At the r2SCAN with spin–orbit coupling level, holes in KDyS₂ (R-3m) shows a Seebeck coefficient S at T = 300 K and doping concentration 1e+18 cm⁻³ of 497 μV/K, a Seebeck coefficient S at T = 300 K and doping concentration 1e+19 cm⁻³ of 305 μV/K, a Seebeck coefficient S at T = 300 K and doping concentration 1e+20 cm⁻³ of 152 μV/K and a Seebeck coefficient S at T = 300 K and doping concentration 1e+21 cm⁻³ of 48 μV/K.

At the r2SCAN with spin–orbit coupling level, electrons in calcite-type GaBO3 (R-3c) shows a Seebeck coefficient S at T = 300 K and doping concentration 1e+18 cm⁻³ of -440 μV/K, a Seebeck coefficient S at T = 300 K and doping concentration 1e+19 cm⁻³ of -246 μV/K, a Seebeck coefficient S at T = 300 K and doping concentration 1e+20 cm⁻³ of -88 μV/K and a Seebeck coefficient S at T = 300 K and doping concentration 1e+21 cm⁻³ of -21 μV/K.

At the HSE06 with spin–orbit coupling level, electrons in SrGa2S4 (Cccm) shows a Seebeck coefficient S at T = 300 K and doping concentration 1e+18 cm⁻³ of -401 μV/K, a Seebeck coefficient S at T = 300 K and doping concentration 1e+19 cm⁻³ of -212 μV/K, a Seebeck coefficient S at T = 300 K and doping concentration 1e+20 cm⁻³ of -94 μV/K and a Seebeck coefficient S at T = 300 K and doping concentration 1e+21 cm⁻³ of -27 μV/K.

At the HSE06 with spin–orbit coupling level, holes in GaAlO₃ (Pna2₁) (remark: The holes are so heavy that they may hop rather than move in bands, which the calculation assumes) shows a Seebeck coefficient S at T = 300 K and doping concentration 1e+18 cm⁻³ of 776 μV/K, a Seebeck coefficient S at T = 300 K and doping concentration 1e+19 cm⁻³ of 578 μV/K, a Seebeck coefficient S at T = 300 K and doping concentration 1e+20 cm⁻³ of 379 μV/K and a Seebeck coefficient S at T = 300 K and doping concentration 1e+21 cm⁻³ of 180 μV/K.

According to r2SCAN with spin–orbit coupling, holes in In₂S₃ (Cmc2₁) has a Seebeck coefficient S at T = 300 K and doping concentration 1e+18 cm⁻³ of 694 μV/K, a Seebeck coefficient S at T = 300 K and doping concentration 1e+19 cm⁻³ of 496 μV/K, a Seebeck coefficient S at T = 300 K and doping concentration 1e+20 cm⁻³ of 302 μV/K and a Seebeck coefficient S at T = 300 K and doping concentration 1e+21 cm⁻³ of 124 μV/K.

At the HSE06 with spin–orbit coupling level, holes in tetragonal K₂SnCl₆ shows a Seebeck coefficient S at T = 300 K and doping concentration 1e+18 cm⁻³ of 690 μV/K, a Seebeck coefficient S at T = 300 K and doping concentration 1e+19 cm⁻³ of 493 μV/K, a Seebeck coefficient S at T = 300 K and doping concentration 1e+20 cm⁻³ of 300 μV/K and a Seebeck coefficient S at T = 300 K and doping concentration 1e+21 cm⁻³ of 135 μV/K.

According to HSE06 with spin–orbit coupling, electrons in orthorhombic TiNiSi has a Seebeck coefficient S at T = 300 K and doping concentration 1e+18 cm⁻³ of -18 μV/K, a Seebeck coefficient S at T = 300 K and doping concentration 1e+19 cm⁻³ of -19 μV/K, a Seebeck coefficient S at T = 300 K and doping concentration 1e+20 cm⁻³ of -27 μV/K and a Seebeck coefficient S at T = 300 K and doping concentration 1e+21 cm⁻³ of -23 μV/K.

At the HSE06 with spin–orbit coupling level, electrons in BiCdO2Cl (P21/m) shows a Seebeck coefficient S at T = 300 K and doping concentration 1e+18 cm⁻³ of -485 μV/K, a Seebeck coefficient S at T = 300 K and doping concentration 1e+19 cm⁻³ of -293 μV/K, a Seebeck coefficient S at T = 300 K and doping concentration 1e+20 cm⁻³ of -137 μV/K and a Seebeck coefficient S at T = 300 K and doping concentration 1e+21 cm⁻³ of -49 μV/K.

According to r2SCAN with spin–orbit coupling, holes in BiTeCl (P63mc) (remark: The undoped crystal's own electrons and holes change the coefficient by 10 μV/K or more up to 10¹⁸ per cm³ at 600 K and up to 10¹⁹ at 900 K, and the second set's often at heavier doping and lower temperature too. Those values, of which some even have their sign reversed, hang on the gap, and on giving electrons and holes the same relaxation time. r2SCAN usually makes a gap too narrow. HSE06 gives these bands a gap of 0.78 eV) has a Seebeck coefficient S at T = 300 K and doping concentration 1e+18 cm⁻³ of 398 μV/K, a Seebeck coefficient S at T = 300 K and doping concentration 1e+19 cm⁻³ of 203 μV/K, a Seebeck coefficient S at T = 300 K and doping concentration 1e+20 cm⁻³ of 71 μV/K and a Seebeck coefficient S at T = 300 K and doping concentration 1e+21 cm⁻³ of 37 μV/K.

According to HSE06 with spin–orbit coupling, electrons in SrCaMo2O8 (I-4m2) has a Seebeck coefficient S at T = 300 K and doping concentration 1e+18 cm⁻³ of -515 μV/K, a Seebeck coefficient S at T = 300 K and doping concentration 1e+19 cm⁻³ of -319 μV/K, a Seebeck coefficient S at T = 300 K and doping concentration 1e+20 cm⁻³ of -140 μV/K and a Seebeck coefficient S at T = 300 K and doping concentration 1e+21 cm⁻³ of -38 μV/K.

At the r2SCAN with spin–orbit coupling level, holes in RbZn₂(BO₃)Cl₂ (R32) shows a Seebeck coefficient S at T = 300 K and doping concentration 1e+18 cm⁻³ of 672 μV/K, a Seebeck coefficient S at T = 300 K and doping concentration 1e+19 cm⁻³ of 474 μV/K, a Seebeck coefficient S at T = 300 K and doping concentration 1e+20 cm⁻³ of 276 μV/K and a Seebeck coefficient S at T = 300 K and doping concentration 1e+21 cm⁻³ of 91 μV/K.

According to r2SCAN with spin–orbit coupling, electrons in MgCdSe₂ (P-4m2) has a Seebeck coefficient S at T = 300 K and doping concentration 1e+18 cm⁻³ of -270 μV/K, a Seebeck coefficient S at T = 300 K and doping concentration 1e+19 cm⁻³ of -104 μV/K and a Seebeck coefficient S at T = 300 K and doping concentration 1e+20 cm⁻³ of -27 μV/K.

According to HSE06 with spin–orbit coupling, holes in CsAuF6 (R-3) (remark: The holes are so heavy that they may hop rather than move in bands, which the calculation assumes) has a Seebeck coefficient S at T = 300 K and doping concentration 1e+18 cm⁻³ of 757 μV/K, a Seebeck coefficient S at T = 300 K and doping concentration 1e+19 cm⁻³ of 559 μV/K, a Seebeck coefficient S at T = 300 K and doping concentration 1e+20 cm⁻³ of 362 μV/K and a Seebeck coefficient S at T = 300 K and doping concentration 1e+21 cm⁻³ of 177 μV/K.

According to r2SCAN with spin–orbit coupling, electrons in SrAl2O4 (P21) has a Seebeck coefficient S at T = 300 K and doping concentration 1e+18 cm⁻³ of -387 μV/K, a Seebeck coefficient S at T = 300 K and doping concentration 1e+19 cm⁻³ of -197 μV/K and a Seebeck coefficient S at T = 300 K and doping concentration 1e+20 cm⁻³ of -60 μV/K.

According to HSE06 with spin–orbit coupling, holes in BiMgO₃ (Pnma) has a Seebeck coefficient S at T = 300 K and doping concentration 1e+18 cm⁻³ of 7 μV/K, a Seebeck coefficient S at T = 300 K and doping concentration 1e+19 cm⁻³ of 9 μV/K, a Seebeck coefficient S at T = 300 K and doping concentration 1e+20 cm⁻³ of 21 μV/K and a Seebeck coefficient S at T = 300 K and doping concentration 1e+21 cm⁻³ of 48 μV/K.

At the HSE06 with spin–orbit coupling level, electrons in tetragonal Na3PS4 (P-421c) shows a Seebeck coefficient S at T = 300 K and doping concentration 1e+18 cm⁻³ of -426 μV/K, a Seebeck coefficient S at T = 300 K and doping concentration 1e+19 cm⁻³ of -234 μV/K and a Seebeck coefficient S at T = 300 K and doping concentration 1e+20 cm⁻³ of -80 μV/K.